Simulation summary

formula  space group  case  method  electron affinity [eV]
S2 Ti1  -  freestanding sheet  GGA-PBEsol  5.75
SrPtO3  R-3  (10-11) surface, 9.2 Å film  MS1  4.54
C2 Cu1 Na1  #123  (110) surface, 13.1 Å thick film  HSE  3.57
InGa2BAs4  R3m  (11-20) surface, 5.9 Å film  r²SCAN  4.42
Bi1 O4 P1  #63  (100) surface, 10.5 Å thick film  r2SCAN+D3(BJ)-ATM  3.87
Ag1 Au1 K2 S2  #12  (010) surface, 12.6 Å thick film  HSE  2.19
Hf1 S2 Se2 Zr1  #11  freestanding sheet, 4-layer  rVV10  5.33
Hf2 S8 Sn1 Zr1  #6  freestanding sheet, 1-layer slab  vdW-DF-C09  5.77
Li2 O1  -  (311)-oriented slab, approximately 14 Å thick, with Ag on the outermost Li sites  rVV10  3.96
Ag2SeO4  Fddd  (001) surface, 9.4 Å film  GGA-PBEsol  5.68
SrPtH4  Immm  (001) surface, 7.0 Å film  HSEsol  3.88
ordered Ga0.4Al0.6P  #5  (100) surface, 12.9 Å thick film  TASK  4.15
Al5P3As2  Cm  (010) surface, 7.8 Å film  HISS  4.11
Cs2 F4 H2 Si1  #12  (010) surface, 8.8 Å thick film  optB88-vdW  1.44
PtAgO2  C2/m  (110) surface, 8.8 Å film  mBEEF  5.85
La2 Ni1 Pd1 Sb2  #187  (11-20) surface, 9.0 Å thick film  MS-B86bl  3.40